DFT results

* RuCpEt(CO)2 adsorbed on bare Cu2O(111), molecular adsorption, coverage 0.81 nm⁻²: r2SCAN+rVV10 (remark: the surface is metastable, as it has a lower form) shortest bond length between an Ru atom of the adsorbate and an Cu atom of the surface 2.58 Å, shortest bond length between an C atom of the adsorbate and an Cu atom of the surface 2.00 Å, largest change in ruthenium-carbon bond length on adsorption 0.072 Å, largest change in carbon-oxygen bond length on adsorption 0.012 Å, maximum change in C–C bond length upon adsorption 0.010 Å